Crystal, Space group, Case, Functional, Remark, DOS within ~0.4 eV of EF [states/eV per atom]
W3Mo4, R3m, "Ta substituting for W (next to 4 Mo and 4 W), 1 in 12", rVV10, -, 0.534
Ru3IrNi2Al6, "P4mm, no. 99", "point defect Cu_Ni (site 2 of 2), 1/4 substitution", PBEsol, "doubtful: the average over energy may be far from the value at the Fermi level itself, and can even change the other way", 0.359